DFT results

Calculations on Si on La's site next to Sr on La's site in hexagonal La2O3 (space group P-3m1) (charge +1, spin 1/2, about C1 symmetry, nucleus: O with 1 Si at 1.65 Å and 2 La at 2.62 to 2.73 Å, 2.8 Å from the atom with the most spin) with HSE (remark: a lower, rearranged state exists) yield a N$_{p}$↑ − N$_{p}$↓ in the atom's PAW sphere of 0.049 electrons.

Calculations on the Y$_{Hf}$–Ta$_{Hf}$ complex in baddeleyite-type HfO$_{2}$ (charge -1, spin 1/2, about C1 symmetry, nucleus: O with 1 Ta at 2.03 Å and 2 Hf at 2.07 to 2.12 Å, 2.03 Å from the atom with the most spin) with HSE yield a N$_{p}$↑ − N$_{p}$↓ in the atom's PAW sphere of 0.003 electrons.